[r²SCAN+U] Ni9V2O12 in C2/m: ΔH_f = -1.48 eV/atom